DFT results

- Ti substituting for Al at the Σ3 (112)[1-10] symmetric tilt grain boundary in L12 Al3Sc, one solute atom per 1.64 nm²: RPBE (remark: not checked against measurements) energy of the solute at its most stable segregation site minus that on a substitutional site in bulk Al$_{3}$Sc -1.10 eV
- Mn substituting for Al at the coincidence interface of Al3Sc(111) with O-terminated α-quartz SiO2(0001), one solute atom per 0.87 nm², matched at 3:4 surface cells, rotated by 30°, SiO2 strained by 1.7% and 1.7%: DFT (PBEsol) (remark: not checked against measurements; an idealized interface, with no sites tried inside the SiO2; the partner has distorted; a lower structure may exist) energy of the solute at its most stable segregation site minus that on a substitutional site in bulk Al$_{3}$Sc -0.17 eV
- chlorine on Al sites in the Al$_{3}$Sc(111) / Ta-terminated WC-type TaN(0001) coincidence interface, area per solute 0.87 nm², supercell with 1:4 surface cells, rotation angle 0°, in-plane strains in TaN of -1.6% and -1.6%: r2SCAN meta-GGA (remark: not checked against measurements; an idealized interface, with no sites tried inside the TaN) energy of the solute at its most stable segregation site minus that on a substitutional site in bulk Al$_{3}$Sc -0.42 eV